DFT results

LMBJ run on SrCaS2 (I41/amd) (remark: doubtful) finished: electron effective mass = 0.51 m0
MS-PBEl run on Li2TlAsSeS3 (Cm, No. 8) finished: electron effective mass = 0.94 m0
LDA run on In3Ga3S2Te4 (Cm, No. 8) finished: electron effective mass = 0.30 m0
HSE run on Cu2SnSSe2 (Cmc2_1, No. 36) finished: electron effective mass = 0.08 m0
HSE run on Be2Zn2Te3S (Cm, No. 8) finished: electron effective mass = 0.36 m0
LDA run on Pb6SSe5 (C2/m) (remark: doubtful: the gap is so narrow that the bands may be inverted) finished: electron effective mass = 0.11 m0
GGA-PBEsol run on RbLiTe (P4/nmm, No. 129) finished: electron effective mass = 0.23 m0
HSE06+D3 run on MoSSe (R3m), sheet, 1 layer finished: electron effective mass = 0.43 m0
LDA run on Mg2Hg2STe3 (Pm) (remark: doubtful: the gap is so narrow that the bands may be inverted) finished: electron effective mass = 0.06 m0
HSE run on In2GaP2As (Cm, No. 8) finished: electron effective mass = 0.08 m0
MGGAC run on HfZrS3Se (C2/m, No. 12) (remark: doubtful) finished: electron effective mass = 0.64 m0
BEEF-vdW run on FrSeO2F (P2_1/m, No. 11) (remark: doubtful) finished: electron effective mass = 1.68 m0
HSE06+D3(BJ) run on InSnTe (R-3m) (remark: doubtful: the gap is so narrow that the bands may be inverted) finished: electron effective mass = 0.04 m0
r²SCAN run on La3ScN2O3 (Cm, No. 8) finished: electron effective mass = 1.04 m0
r²SCAN run on KInAs (P-1) finished: electron effective mass = 0.19 m0
HSE run on LaAuAsH (P3m1, No. 156) (remark: doubtful) finished: electron effective mass = 0.68 m0